Calculated properties

BaZnV2O7 (space group P21/c), at 300 K; r²SCAN; κph: 0.87 W/(m K); κL (isotopically pure): 0.88 W/(m K); lattice thermal conductivity at a grain size of 100 nm: 0.84 W/(m K); lattice thermal diffusivity αL: 0.40 mm²/s; constant-volume volumetric heat capacity ρc_v: 2.19 MJ/(m³ K); heat-capacity-weighted anharmonic linewidth (% of frequency): 6.0
Cr₂ZnSe₄ (space group Fd3̄m), at T = 300 K; r²SCAN; κph: 13 W/(m K); κL (isotopically pure): 13 W/(m K); lattice thermal conductivity at a grain size of 100 nm: 5.7 W/(m K); lattice thermal diffusivity αL: 6.9 mm²/s; constant-volume volumetric heat capacity ρc_v: 1.85 MJ/(m³ K); heat-capacity-weighted anharmonic linewidth (% of frequency): 0.68; vs expt.: thermal conductivity = 3.1 W/(m K) (spinel, polycrystal, 298 K, hot-pressed, >90% dense, comparison method)